crystal & space group & case & method & remark & result & experimental value \\
\hline
Mo$_{12}$Pt$_{2}$AgAl & P2/m & biaxially strained by -2% in the (010) plane & LDA & - & density of states within about 0.4 eV of the Fermi energy 0.805 states/eV per atom & - \\
Ge$_{2}$Sn$_{9}$C & P3m1 & - & rev-vdW-DF2 & - & density of states within about 0.4 eV of the Fermi energy 0.285 states/eV per atom & - \\
Sr$_{3}$HfMoO$_{7}$ & I4mm & - & PBE & - & density of states within about 0.4 eV of the Fermi energy 0.241 states/eV per atom; spin polarization around the Fermi energy 2.28 % & - \\
K$_{3}$W$_{4}$N$_{12}$ & Im-3m & under an applied pressure of 8 GPa & LDA & - & density of states within about 0.4 eV of the Fermi energy 0.690 states/eV per atom & - \\
Sb$_{10}$Te$_{3}$ & R-3m & biaxially strained by +1.5% in the (0001) plane & PBEsol & - & density of states within about 0.4 eV of the Fermi energy 0.210 states/eV per atom; total energy per atom referenced to zero strain 3.492 meV atom⁻¹; average in-plane stress (σ$_{xx}$ + σ$_{yy}$)/2 (tensile > 0) 1.247 GPa & - \\
ordered Ta$_{0.75}$Nb$_{0.25}$S$_{2}$ & Pmm2 & (010) biaxial strain, ε$_{∥}$ = +1%, ε$_{⊥}$ = 0 & PBE+D3(BJ) & doubtful & density of states within about 0.4 eV of the Fermi energy 0.632 states/eV per atom & - \\
CdFeO$_{2}$ & Pmmm & - & PBEsol & - & density of states within about 0.4 eV of the Fermi energy 0.715 states/eV per atom; largest atomic spin magnetic moment 3.523 μB & - \\
RuCuAl12 & Amm2 & at 5 GPa & r²SCAN & - & density of states within about 0.4 eV of the Fermi energy 0.371 states/eV per atom & - \\
Sn$_{3}$Si$_{4}$C$_{3}$Ge$_{4}$ & R3m & under an applied pressure of 4 GPa & r²SCAN+rVV10 & - & density of states within about 0.4 eV of the Fermi energy 0.269 states/eV per atom & - \\
In$_{8}$WSSe$_{6}$ & P3m1 & under an applied pressure of 1.5 GPa & r²SCAN & - & density of states within about 0.4 eV of the Fermi energy 0.234 states/eV per atom & - \\
Ta$_{6}$AlSiC$_{4}$ & P-6m2 & - & r²SCAN & - & density of states within about 0.4 eV of the Fermi energy 0.319 states/eV per atom & - \\
Ti$_{3}$CoSi$_{8}$ & Pm-3m & fixed CoNi$_{3}$Si$_{8}$ cell & PBE & - & density of states within about 0.4 eV of the Fermi energy 0.572 states/eV per atom & - \\
Ta$_{3}$WS$_{8}$ & Imm2 & - & LDA & - & density of states within about 0.4 eV of the Fermi energy 0.506 states/eV per atom & - \\
Fe3Co2Cu7 & P-4m2 & - & PBEsol & - & density of states within about 0.4 eV of the Fermi energy 0.882 states/eV per atom; spin polarization around the Fermi energy -62.69 %; largest atomic spin magnetic moment 2.593 μB & - \\
TaNbS$_{5}$ & P2/m & - & r²SCAN & - & density of states within about 0.4 eV of the Fermi energy 0.468 states/eV per atom & - \\
WTi2SnS8 & C2/m & +1% uniaxial strain along [001] & MS2 & - & density of states within about 0.4 eV of the Fermi energy 0.366 states/eV per atom & - \\
AlB$_{5}$N$_{6}$ & P3m1 & - & LDA & - & density of states within about 0.4 eV of the Fermi energy 0.106 states/eV per atom & - \\
Nb$_{4}$RuAlC$_{2}$ & P-3m1 & strained +6.75% in shear between [0001] and [11-20] & LAK & - & density of states within about 0.4 eV of the Fermi energy 0.413 states/eV per atom & - \\
L12 Pt$_{3}$Mn & Pm-3m & FM & PBEsol & - & density of states within about 0.4 eV of the Fermi energy 0.798 states/eV per atom; spin polarization around the Fermi energy 35.24 %; largest atomic spin magnetic moment 3.705 μB & Pt3Mn (Cu3Au type, Pm-3m): ordered moment 3.6 μB (for Mn, 77 K, atomically ordered) \\
Li2FeNi3O8 & R-3m & +1.5% biaxial strain in the (0001) plane & LDA & - & density of states within about 0.4 eV of the Fermi energy 0.484 states/eV per atom; spin polarization around the Fermi energy -52.90 %; largest atomic spin magnetic moment 1.163 μB; total energy per atom referenced to zero strain 3.218 meV atom⁻¹; average in-plane stress (σ$_{xx}$ + σ$_{yy}$)/2 (tensile > 0) 4.129 GPa & - \\
Rb$_{4}$Au$_{7}$Sn$_{2}$ & R-3m & uniaxial strain ∥ [0001]: +1.5%, transverse dimensions constant & r²SCAN & - & density of states within about 0.4 eV of the Fermi energy 0.246 states/eV per atom; total energy per atom referenced to zero strain 1.371 meV atom⁻¹; uniaxial tensile stress (negative in compression) 0.942 GPa & - \\
Pb$_{7}$C$_{3}$Ge$_{4}$ & R3m & - & PBE & - & density of states within about 0.4 eV of the Fermi energy 0.246 states/eV per atom & - \\
Mo$_{6}$InS$_{8}$ Chevrel phase & - & biaxially strained by -2.25% in the (0001) plane & PBEsol & doubtful & density of states within about 0.4 eV of the Fermi energy 0.530 states/eV per atom & - \\
TiNb5W2C4 & Pm & - & rSCAN & - & density of states within about 0.4 eV of the Fermi energy 0.385 states/eV per atom & - \\